DFT results

[r2SCAN with HSE06 band edges] zinc-blende carborundum, I_{C} center (remark: a further charge may be stable): highest stable charge = 3 e, lowest stable charge = 0.00 e
[DD-RSH-CAM] zinc monoxide, Pb_{Zn} center (remark: a further charge may be stable): highest stable charge = 2 e, lowest stable charge = 0.00 e
[r2SCAN with HSE06 band edges] red copper oxide [Pn-3m, cubic], Ru_{Cu} center: highest stable charge = 1 e, lowest stable charge = -1 e
[DD-RSH-CAM] alpha-gallium sesquioxide, As_{O} center (remark: the carriers may be the host's own; a charge may not be stable; this method missed its lab check): highest stable charge = 7 e
[HSE06] hafnium zirconate [P21, monoclinic], Ta_{Hf} center, alloy with an ordered atomic arrangement (remark: this method missed its lab check): highest stable charge = 1 e, lowest stable charge = -3 e
[DD-RSH-CAM] alpha-tin(II) oxide, Nb_{Sn} center (remark: a charge may not be stable; this method missed its lab check): highest stable charge = 2 e
[DD-RSH-CAM] anosovite-type tritantalum pentanitride, W_{Ta} center, occupying 8f with 6 N neighbours at an average 2.09 Å: highest stable charge = 1 e, lowest stable charge = 0.00 e
[HSE06] Al7BN8 [Cm, monoclinic], Na_{B} center, alloy with an ordered atomic arrangement: highest stable charge = 1 e, lowest stable charge = -2 e
[DD-RSH-CAM] cubic strontium titanium trioxide [Pm-3m, cubic], B_{Sr} center (remark: this method missed its lab check): highest stable charge = 1 e, lowest stable charge = 0.00 e
[r2SCAN with HSE06 band edges] GeSi3 [P-4m2, tetragonal], Re_{Si} center, ordered alloy, 4-fold Si-coordinated 1c site, mean host bond length 2.36 Å (remark: this method missed its lab check): highest stable charge = 0.00 e, lowest stable charge = -1 e
[DD-RSH-CAM] GaAl7N8 [Cm, monoclinic], Co_{i} center, alloy with an ordered atomic arrangement (remark: a lower state may be missing; a further charge may be stable; this method missed its lab check): highest stable charge = 2 e
[r2SCAN with HSE06 band edges] aluminium arsenide, Mn_{Al} center (remark: a further charge may be stable; this method missed its lab check): highest stable charge = 0.00 e, lowest stable charge = -1 e
[DD-RSH-CAM] germanium, Na_{i} center (remark: a lower state may be missing; this method missed its lab check): highest stable charge = 1 e, lowest stable charge = 0.00 e
[r2SCAN+rVV10 with HSE06 band edges] h-boron nitride [P63/mmc, hexagonal], Ni_{B} center (remark: this method missed its lab check): highest stable charge = 1 e
[HSE06] LiNbO3-type lithium metatantalate, Mo_{i} center (remark: a lower state may be missing; a further charge may be stable; the guest may have taken a host atom's site; this method missed its lab check): highest stable charge = 6 e
[HSE06] InAl7N8 [Cm], Si on Al's site, an ordered alloy, on the 4b site with 4 N neighbours at a mean 1.89 Å (remark: this method missed its lab check): highest stable charge = 1 e, lowest stable charge = 0.00 e
[HSE06] In3AlAs4 [P-43m, cubic], P_{In} center, alloy with an ordered atomic arrangement: highest stable charge = 2 e, lowest stable charge = 0.00 e
[DD-RSH-CAM] elemental silicon, Mg_{i} center (remark: a lower state may be missing; a further charge may be stable; this method missed its lab check): highest stable charge = 2 e, lowest stable charge = 0.00 e
[HSE06] 2H-tungsten(IV) selenide, Ta_{i} center (remark: a lower state may be missing; a further charge may be stable; this method missed its lab check): highest stable charge = 2 e
[DD-RSH-CAM] aluminium nitride, Y_{Al} center: highest stable charge = 1 e, lowest stable charge = 0.00 e
[HSE06] gamma-InSe [R3m], P on Se's site, on the 3a site with 3 In neighbours at a mean 2.65 Å (remark: not checked against measurements): highest stable charge = 0.00 e, lowest stable charge = -1 e
[HSE06] alpha-aluminium trifluoride [R-3c, rhombohedral], Sn_{Al} center (remark: this method missed its lab check): highest stable charge = 1 e, lowest stable charge = -1 e
[DD-RSH-CAM] α-GeTe [R3m], interstitial F (remark: a lower state may be missing; this method missed its lab check): highest stable charge = 0.00 e, lowest stable charge = -1 e
[DD-RSH-CAM] polar orthorhombic zirconium(IV) oxide, Ta_{Zr} center (remark: this method missed its lab check): highest stable charge = 1 e, lowest stable charge = -1 e